First-principles data

| Compound | Space group | System | Theory | Remark | Ideal tensile strength (first peak of the true stress) [GPa] | Engineering tensile strain at the peak stress [%] | Change in the ideal tensile strength from the pure host's [%] |
|---|---|---|---|---|---|---|---|
| Cu | Fm-3m, no. 225 | ordered alloy formed by replacing 1 out of every 16 Cu atoms with Y, Cu15Y (neutral, Im-3m), loaded in tension along [110] with the transverse and shear stresses relaxed | DFT (r2SCAN) | not checked against measurements; earlier instabilities weren't tested | 2.87 | 6.2 | -47.2 |